Simulation summary

rev-vdW-DF2 run on the reaction WCl* + H* → W* + HCl* on Si-terminated tetragonal WSi2(112) (remark: this method puts whole depositions too far uphill) finished: reaction energy at infinite separation of the adsorbed species = 2.80 eV
HISS + transition-state theory with r2SCAN prefactors run on V_O defect in amorphous In-Zn oxide, In/Zn = 2/1, S4 (168-atom structural model) (remark: a learned potential made the glass; not checked against measurements) finished: log10(D [cm²/s]) (q = +2, T = 100 °C) = -19.5, log10(D [cm²/s]) (q = +2, T = 200 °C) = -15.4, log10(D [cm²/s]) (q = +2, T = 300 °C) = -12.7, log10(D [cm²/s]) (q = +2, T = 400 °C) = -10.9
r2SCAN meta-GGA run on amorphous mixed oxide of indium, gallium and zinc in the atomic proportions 1:2:1, Ga atom (bonded to 4 O; 2.89 Å from the defect) at interstitial H (charge +1; as a hydroxyl; nearest metals Ga at 2.3 Å, Zn at 2.4 Å, Ga at 2.5 Å, Zn at 2.7 Å and Ga at 2.9 Å) (remark: such values missed their lab check; a learned potential made the glass) finished: ⁷¹Ga NMR quadrupolar coupling parameter C_Q = 31.9 MHz, asymmetry η_Q of the quadrupole coupling tensor = 0.58
HSE06 on r2SCAN geometries run on amorphous In-Ga-Zn oxide (In:Ga:Zn = 5:1:6), Zn atom (bonded to 4 O at 1.94 to 2.12 Å), defect-free, quenched sample 2 (remark: such values missed their lab check; a learned potential made the glass; the sign means little, as η is near 1) finished: ⁶⁷Zn quadrupolar coupling constant C_Q = -28.4 MHz
harmonic transition-state theory on optB88-vdW//rev-vdW-DF2 run on *MoO(N(CH₃)₂) → *Mo(N(CH₃)₂) + *O step on molybdenum (111) (remark: the same calculation in rev-vdW-DF2 missed its lab check on barriers) finished: decadic logarithm of the forward rate coefficient in s⁻¹ at 200 °C = 3.5, decadic logarithm of the forward rate coefficient in s⁻¹ at 300 °C = 5.1, decadic logarithm of the forward rate coefficient in s⁻¹ at 400 °C = 6.3, log10 of the reverse rate constant in s⁻¹ at 300 °C, per site at unit coverages = 7.6
r2SCAN ΔSCF run on amorphous In-Ga mixed oxide with a molar In-to-Ga ratio of 1:5, Ga atom (with a share of the trapped electrons; neighbours O at 1.84, 1.90 and 1.94 Å; nearest metal Ga at 2.55 Å; 4.61 Å from the defect) at an O vacancy holding one H (charge -1; as H on metal; the missing O was bonded to 3 Ga; nearest metals Ga at 2.1 Å, Ga at 2.2 Å, Ga at 2.3 Å, Ga at 3.1 Å and Ga at 3.7 Å) (remark: not checked against measurements; a learned potential made the glass; metals trap two of the electrons, and in HSE06 such forms are almost never as stable as charge +1; includes a lasting rearrangement of the glass; without the cell's charged background, about 0.2 eV higher per unit of positive charge) finished: Ga 2p core-level binding energy shift relative to the Ga average in the defect-free film = -0.34 eV
r2SCAN+rVV10 run on bare Ru(0001) slab, reaction Hf(OtBu)4 → C16H35HfO4* + H* (by C-H scission; Hf(OtBu)4 = tetrakis(tert-butoxo)hafnium) at a full inhibitor layer of (dimethylamino)trimethylsilane (bound by SiMe3(NMe2) → SiC5H14N* + ½ H2; 1.9 per nm²), less one molecule per cell,, surface cell area 1.57 nm² (remark: an unconfirmed saddle; the inhibitors move aside, over an unknown barrier) finished: d_TS(C–H), reacting atoms = 1.56 Å, d_TS(H–Ru), reacting atoms = 1.67 Å, d_TS(C–Ru), reacting atoms = 2.29 Å
rev-vdW-DF2 run on surface-bound C₂H₆ on silicon-terminated C54-TiSi₂(111) (remark: this method missed its lab check) finished: E_ad (negative = bound) = -0.22 eV, ΔE_f [CH₄(g)/H₂(g) reference] = 0.50 eV
ωB97M-V/C-PCM//B3LYP-D4 run on Ga–As hydrolysis (cluster: Ga(OH)₂(H₂O)-AsH₂, model for: GaAs, reagent and solvent: water), hydrolysis in pure water, 4 additional explicit water molecules (remark: this method missed its lab check; the change with temperature is unreliable; the metal has fewer neighbors than in many solids, so may react far more easily than its film; the metal may hold too few waters; ωB97M-V's barriers on metals are below measured ones) finished: log10 of the Eyring rate constant per bond (s⁻¹) in pure water at 80 °C = -1.4, log10 of the Eyring rate constant per bond (s⁻¹) in pure water at 160 °C = -0.3
rev-vdW-DF2 run on a-Al₂O₃ (7.2 OH/nm²), band of the Al-O stretch of OH bonded to Al (the highest in wavenumber of 3 such; one mode per cell), 1.1 nm² surface cell (remark: one small patch, and a learned potential made the glass) finished: average length of the stretching bonds = 1.731 Å
transition-state theory on PBE0-D3(BJ) run on gas-phase reaction Ga(NEt2)3 → GaH(NEt2)2 + EtN=CHMe (remark: not checked against measurements) finished: common logarithm of the unimolecular rate coefficient in the high-pressure limit (s⁻¹), 200 °C = -5.1, common logarithm of the unimolecular rate coefficient in the high-pressure limit (s⁻¹), 300 °C = -2.0, common logarithm of the unimolecular rate coefficient in the high-pressure limit (s⁻¹), 400 °C = 0.3
r2SCAN meta-GGA run on bixbyite In₂O₃ (space group Ia-3, no. 206), complex of a substitutional N impurity at the O site and a substitutional Ge impurity at the In site, charge 0, C1 symmetry, local vibrational mode: the only one (remark: its lab check passed, but had no case like this) finished: isotopic shift in harmonic frequency on replacing the defect's ¹⁴N with ¹⁵N = -18.7 1/cm
optB88-vdW//rev-vdW-DF2 run on the reaction RhCl(CO)2* + Si* → Rh(CO)2* + SiCl* on Rh(211) (remark: this method puts whole depositions too far uphill) finished: reaction energy at infinite separation of the adsorbed species = -0.13 eV
B3LYP-D4/C-PCM run on the third transition state in the aqueous cleavage of the Si-Si bond of Si(SiH3)2(OH)-SiH3 (a cluster model of silicon) by F⁻, 1 further explicit water, etchant at 1 mol/L, associative path; at this point: H transfer finished: Si–Si_LG distance (LG: leaving group) = 4.009 Å, magnitude of the imaginary frequency ν‡ = 724 1/cm
r2SCAN ΔSCF on r2SCAN+rVV10 geometries run on Ir(111)-(2×2) with 0.25 ML of O in fcc sites, C atom (bonded to 3 H and N; one of 3 alike) of intact adsorbed NMe3, surface concentration Γ = 0.98 nm⁻² (remark: its lab check passed, but had no case like this) finished: binding energy E_b of the carbon 1s level with respect to the Fermi energy after calibration to one experimental line = 285.05 eV
PBE0-D3(BJ)//ωB97X-D3(BJ) run on reactant complex of the gas-phase insertion Pt(MeCp)(CH3)3 + SiH2 → Pt(SiH2CH3)(MeCp)(CH3)2, total electron spin 0 (remark: not checked against measurements) finished: enthalpy relative to the separated reactants at 298 K = -39.7 kJ/mol
HSE06 hybrid DFT run on 4H-SiC, complex of a C vacancy and a substitutional B impurity at the Si site, hexagonal C site plus cubic (k) Si site, M(q = 0) = 1 μ_B, M(q = -1) = 0 μ_B finished: transition level ε(0/−) measured from the VBM = 2.66 eV, transition level ε(0/−) measured down from the CBM = 0.48 eV
RPBE//r2SCAN+rVV10 run on NiAl(110) with 1.1 bromine atoms per square nanometre on the terrace, etch step *NiBr + *Br → NiBr2(g) (the Ni is an adatom, and takes Br from the terrace), 0.92 nm² supercell (remark: not checked against measurements; the open-shell product is less sure) finished: overall activation barrier including product desorption (maximum energy increase from any state to a subsequent one) = 1.78 eV
RPBE run on Σ9 (114)[1-10] symmetric tilt grain boundary in fluorite NiSi2 (remark: not checked against measurements; a lower structure may exist; may depend on the cell's size) finished: work of separation of the interface = 1.82 J m-2
r2SCAN meta-GGA run on amorphous Ga-Zn mixed oxide with a molar Ga-to-Zn ratio of 5:1, O atom (bonded to 2 Ga and 1 Zn; 3.52 Å from the defect) at an O vacancy (charge +2; the missing O was bonded to 2 Ga and 1 Zn; nearest metals Ga at 2.0 Å, Zn at 2.4 Å, Ga at 2.9 Å, Ga at 3.0 Å and Ga at 3.1 Å) (remark: such values missed their lab check; a learned potential made the glass; includes a lasting rearrangement of the glass) finished: ¹⁷O C_Q = 5.35 MHz, asymmetry η_Q of the quadrupole coupling tensor = 0.39
B2GP-PLYP-D3(BJ)//ωB97X-D3(BJ) run on the gas-phase dissociative electron attachment e⁻ + Sn(CH2Ph)Cl3 → SnCl3⁻ + CH2Ph (remark: not checked against measurements; spin-contaminated) finished: 0 K thermochemical limit for the reaction = -1.54 eV
DD-RSH-CAM run on diamond-cubic Ge (space group Fd-3m, no. 227), interstitial W atom finished: d_min(W–Ge), q = +1 = 2.48 Å, d_min(W–Ge), q = 0 = 2.45 Å
ωB97X-D3(BJ) run on gaseous AlH(OSiMe3)⁺, singlet, rearranged, cation of: hydrido(trimethylsiloxo)aluminium finished: ZPVE = 3.350 eV
LAK on r2SCAN geometries run on Ge-substituted InGaZnO₄ (R3m, 11.1% of the Ga sublattice, 1.4×10²¹ cm⁻³), host crystal with unmixed Ga and Zn layers at its undoped r2SCAN lattice constants, regularly spaced neutral dopants, without spin-orbit effects (remark: not checked against measurements) finished: free electrons per dopant = 1
rev-vdW-DF2 run on ring species CCCHCHCHCH adsorbed on TiSi(210) with Si as the outermost layer (b axis shortest, a axis longest) finished: shortest adsorbate-to-substrate C–Si bond distance = 1.96 Å, shortest adsorbate-to-substrate C–Ti bond distance = 2.21 Å, longest intra-adsorbate C-C bond length = 1.44 Å
r2SCAN meta-GGA run on amorphous In-Ga-Zn oxide (In:Ga:Zn = 1:3:6), O atom (bonded to 2 Ga and 2 Zn; 3.84 Å from the defect) at interstitial H (charge +1; as a hydroxyl; nearest metals Zn at 2.4 Å, Zn at 2.5 Å, Zn at 2.5 Å, Zn at 2.6 Å and Ga at 2.8 Å) (remark: not checked against measurements; a learned potential made the glass; without the cell's charged background, about 0.2 eV higher per unit of positive charge; with the core hole its sign may differ) finished: initial-state O 1s core-level binding energy shift relative to the O average in the defect-free film = 0.55 eV, defect-induced initial-state shift in the O 1s binding energy of the same atom = 0.05 eV
HSE06 hybrid DFT run on diamond cubic Si, interstitial Zr atom, total spin moment of 3 μB in the +1 charge state and 2 μB in the 0 charge state (remark: the spin is unsure) finished: transition level ε(+/0) measured from the VBM = 0.86 eV, transition level ε(+/0) measured down from the CBM = 0.28 eV [measured: Si (Fd-3m): defect level below the conduction band = 0.42 eV (single crystal, for Zr, donor, interstitial, DLTS)]
RPBE-D3//r2SCAN+rVV10 run on imidazole adsorbed on hydroxylated anatase TiO2(001), with 4.7 terminal OH per nm², associative (non-dissociative) adsorption at 0.78 nm⁻² (remark: not checked against measurements; the real surface's reconstruction is left out) finished: energy of adsorption, negative when adsorption is favorable = -0.96 eV
r2SCAN+rVV10 on rev-vdW-DF2 geometries run on bare Pt(111), ordered monolayer of the thiol C12H26S (R-SH → RS* + ½ H2, R = dodecyl) (remark: not checked against measurements; a small difference, which magnifies errors) finished: reaction energy per additional molecule as coverage goes from 3.75 to 4.28 nm⁻² (negative if favourable) = -2.1 eV, reaction energy per additional molecule as coverage goes from 4.28 to 5.00 nm⁻² (negative if favourable) = -1.6 eV
LAK on r2SCAN geometries run on amorphous-phase InGaZnO₄, O atom (bonded to 3 Ga; 3.76 Å from the defect) at interstitial H (charge +1; as a hydroxyl; nearest metals Ga at 2.5 Å, In at 2.6 Å, In at 2.7 Å, In at 2.9 Å and Ga at 2.9 Å) (remark: such values missed their lab check; a learned potential made the glass; includes a lasting rearrangement of the glass) finished: ¹⁷O C_Q = 4.52 MHz
r2SCAN+rVV10 run on a rearranged form of bare β-Si3N4(0001), after replacing 2.7 N per nm² by 3 F each, 1.50 nm² cell (remark: a rebuilt layer, which a real surface needn't reach; this coverage is unstable against its neighbours, or a lower structure was missed) finished: avg. Bader partial charge, added F on 1 Si = -0.86 e, d(F-Si), mean for added F bonded to 1 Si = 1.573 Å
HSE06 hybrid DFT run on missing N atom near the SiO₂-on-Si₃N₄ interface, 3.1 Å from interface 1 on the amorphous Si₃N₄ side, bonded to 3 Si atoms, E_F at the valence-band top of amorphous Si₃N₄, relative to molecular N₂ (remark: one site in one model; not converged with the cell's size; not checked against measurements) finished: defect formation energy in charge state -3 = 13.29 eV, defect formation energy in charge state -4 = 17.39 eV